Simulation summary

At the rev-vdW-DF2 level, D0₂₃-ZrAl3(110) (Al-terminated) with an adlayer of H atoms (A = 1.47 nm²) shows a work function Φ at 8.2 nm⁻² of 4.71 eV, a mean net charge per adsorbate from Bader analysis, coverage 8.2 per nm² of -0.76 e, a work function Φ at 12.2 nm⁻² of 4.88 eV, a mean net charge per adsorbate from Bader analysis, coverage 12.2 per nm² of -0.76 e, a work function Φ at 20.4 nm⁻² of 4.89 eV and a mean net charge per adsorbate from Bader analysis, coverage 20.4 per nm² of -0.76 e.
According to r2SCAN, a free-standing [100] NW (diameter 0.44 nm) of hafnium nitride in Fm-3m, No. 225 (wire stoichiometry Hf3N3, 6 atoms in the 1D unit cell) (remark: this method missed its lab check on elements' work functions; magnetic here, unlike the bulk, perhaps spuriously) has an electron work function of 2.59 eV.
At the rev-vdW-DF2 level, an adlayer of CuCp on Al/Cu-terminated θ-CuAl2(101) (A = 1.88 nm²) (remark: at best metastable in rev-vdW-DF2) shows a work function Φ at 1.6 nm⁻² of 4.03 eV, a mean net charge per adsorbate from Bader analysis, coverage 1.6 per nm² of -1.33 e, a work function Φ at 2.1 nm⁻² of 4.07 eV, a mean net charge per adsorbate from Bader analysis, coverage 2.1 per nm² of -1.18 e, a work function Φ at 3.7 nm⁻² of 4.37 eV and a mean net charge per adsorbate from Bader analysis, coverage 3.7 per nm² of -1.06 e.
At the r2SCAN on rescaled PBEsol geometries level, a free-standing [110] NW (diameter 1.74 nm) of cobalt aluminide in Pm-3m, No. 221 (wire stoichiometry Al42Co42, 84 atoms in the 1D unit cell) (remark: this method missed its lab check on elements' work functions) shows an electron work function of 4.29 eV.
At the r2SCAN level, a free-standing (100) nanofilm (thickness 1.75 nm) of cobalt monosilicide in P213, No. 198 (32 atomic planes, top and bottom both Co/Si-terminated, each 0.87 Å from the next Co/Si layer inward as cut, ordered overlayer of 5.2 O adatoms per nm² on the upper surface) (remark: this method missed its lab check on elements' work functions; magnetic here, unlike the bulk, perhaps spuriously) shows a (Φ_top + Φ_bottom)/2 of 4.85 eV.
At the rev-vdW-DF2//r2SCAN+rVV10 level, S/Au(100) with 3.0 S atoms nm⁻² adsorbed on the originally clean surface (cell area 1.34 nm²) (remark: r2SCAN+rVV10 missed its lab check on level shifts) shows a φ of 5.39 eV and a Φ(modified) − Φ(unmodified) of 0.09 eV.
According to rev-vdW-DF2, CH2CHCHCH2 on Ir(100) (A = 1.19 nm²) has a work function Φ at 0.8 nm⁻² of 5.06 eV, a mean net charge per adsorbate from Bader analysis, coverage 0.8 per nm² of -0.10 e, a work function Φ at 1.7 nm⁻² of 4.51 eV, a mean net charge per adsorbate from Bader analysis, coverage 1.7 per nm² of -0.16 e, a work function Φ at 2.5 nm⁻² of 4.24 eV and a mean net charge per adsorbate from Bader analysis, coverage 2.5 per nm² of -0.22 e.
According to RPBE on rescaled r2SCAN geometries, a free-standing 0.56 nm diameter [110] nanowire of OsSi in Pm-3m (8 atoms per repeat, as Os4Si4) (remark: this method missed its lab check on elements' work functions) has an electron work function of 4.77 eV.